Simulation summary

Pb2RuTaO6 (P4/mmm), at 5 GPa by PBEsol+DMFT => calculated band gap 0.0 eV